Computed values

Si0.5Ge0.5(100)-(2×1) slab with every dimer atom bonded to a single H, etch step (*Si)2(*SiH)GeF + HF(g) + H2O(g) → (*Si)(*SiH)GeF2 + *SiH + H2O(g) (HF breaking the Ge-Si back bond, with H2O as the proton's relay), bonded neighbors of one Ge in the initial state: F (1.76 Å), Si (2.40 Å), Si (2.41 Å), Si (2.45 Å), lateral cell area 1.22 nm² by r2SCAN+rVV10 (remark: one random arrangement of the alloy; other bonds change too) => zero-point vibrational energy correction to the barrier from the adsorbed state -0.13 eV, zero-point correction to the apparent activation barrier, measured from the separated reactants 0.04 eV, ZPE correction to the reaction energy (separated reactants → separated products) 0.01 eV
amorphous Al2O3 (7.2 F nm⁻²), ligand transfer F* + BCl3 → Cl* + BFCl2, which hands Cl to a top Al atom (originally bonded to 2 O and 2 F), periodic surface cell, 1.11 nm² in area by r2SCAN+rVV10 (remark: one patch of a glass that a learned potential made; the surface is metastable, as it has a lower form) => zero-point vibrational energy correction to the barrier from the adsorbed state -0.02 eV, zero-point correction to the apparent activation barrier, measured from the separated reactants 0.00 eV, ZPE correction to the adsorption energy before reaction 0.03 eV, ZPE correction to the reaction energy (separated reactants → separated products) 0.01 eV
hydroxylated m-HfO2(001), OH_br density = 7.6 nm⁻² (br = bridging), reaction O-H* + (O)2Hf(NMe2)2* → (O)3Hf(NMe2)* + HNMe2 (later ligand exchange; following O-H* + Hf(NMe2)4 → O-Hf(NMe2)3* + HNMe2 and then O-H* + O-Hf(NMe2)3* → (O)2Hf(NMe2)2* + HNMe2; the grafted Hf is bonded to three O of the surface), slab model with a 1.06 nm² lateral cell by r2SCAN+rVV10 => change in activation barrier due to zero-point energy -0.13 eV
Ge(111), with one H on each top Ge atom, etch step (*Ge)3GeF + HCl(g) → (*Ge)2GeClF + *GeH (HCl breaking the Ge-Ge back bond), 1.25 nm² cell by r2SCAN+rVV10 => ZPE(TS) − ZPE(adsorbed reactant) -0.11 eV, ZPE(TS) − ZPE(separated reactants) -0.06 eV, zero-point energy correction to the adsorption energy prior to reaction 0.05 eV, ZPE correction to the reaction energy (separated reactants → product) 0.05 eV
4H-SiC(000-1) with bilayer steps and an adsorbed H layer, reaction AlCH3(g) + H* → AlH(CH3)* (insertion in a surface bond) at a surface Si atom at a step's edge, slab model with a 2.62 nm² lateral cell by r2SCAN+rVV10 => zero-point correction to Ea from the adsorbed state -0.02 eV, ΔZPE of the transition state relative to the separated reactants 0.02 eV, ZPE correction to the adsorption energy of the unreacted adsorbed state 0.04 eV, zero-point energy correction to the reaction energy from the separated reactants to the product 0.04 eV
α-cristobalite SiO2(101) with a single-silanol density of 4.9 nm⁻², reaction O-GaMe2* + NH2 → O-GaMe(CH2)* + NH3 (hydrogen abstraction by a radical; following O-H* + GaMe3 → O-GaMe2* + CH4; the grafted Ga is bonded to one O and one OH of the surface), simulation box cross-sectional area: 1.63 nm2 by r2SCAN+rVV10 => ΔE_ZPE for the forward barrier from the adsorbed state -0.10 eV, zero-point energy of the transition state relative to that of the isolated reactants -0.01 eV, ZPE correction to the reaction energy from separated reactants to separated products 0.06 eV
clean Si(001)-2×1, strained by +3.0% in its plane, reaction Ga (second layer) + Si (top layer) → Ga (top layer) + Si (second layer) (direct exchange between the top two layers; the two bonded atoms swap places directly, with no adatom or vacancy to help), 2.51 nm² cell by r2SCAN+rVV10 (remark: a bare dimer is flat rather than buckled in some state; a structure isn't fully relaxed; its electronic state is in doubt; on this stretched face a flat dimer may be lower; other bonds change too) => change in activation barrier due to zero-point energy -0.04 eV
Mo(110) clean surface, reaction ZnEt* → Zn* + Et* (further dissociation; following ZnEt2 → ZnEt* + Et*; the grafted Zn is bonded to three Mo of the surface), slab model with a 1.12 nm² lateral cell by r2SCAN+rVV10 => change in activation barrier due to zero-point energy -0.06 eV, ZPE contribution to the reaction energy ΔE -0.07 eV